Calculated properties

| formula | space group | system | theory | result |
|---|---|---|---|---|
| GaScMg | P63/mmc, No. 194 | - | r²SCAN+SOC | density of states N(E) averaged over approximately E_F ± 0.2 eV 0.206 states/eV per atom |
| AlGa2ZnBa | I-4m2, No. 119 | neutral barium monovacancy, 25-atom cell, from the pure elements | r²SCAN | formation energy 3.46 eV |
| Ca2O2Cl3 | C2/m, No. 12 | - | TM | theoretical E_g 0.00 eV |
| MoRu2Ni2 | I4mm | (110) surface, 7.4 Å film | r²SCAN | average nearest-neighbor distance 2.475 angstrom; slab thickness d between the centres of the outermost atoms 5.707 angstrom; shortest interatomic distance d_min 2.420 angstrom |
| rocksalt tin telluride | - | cobalt replacing tin, 1 in 16 | GGA-PBEsol | ΔE_sub 2.07 eV |
| In4Ga3Sb7 | R3 | neutral Sb vacancy (site 1 of 3), 28-atom cell, from the pure elements | r²SCAN | formation energy 2.75 eV |
| Ti3Hf3C2N4 | P3m1, No. 156 | niobium replacing hafnium (site 2 of 3), 1 in 12 | r²SCAN+SOC | ΔE_sub 1.28 eV |
| Sr2CN2F2 | P-3m1, No. 164 | (10-11) facet, 9.6 Å film | PET-MAD-S 1.6 (machine-learned potential) | surface energy γ 0.43 J/m² |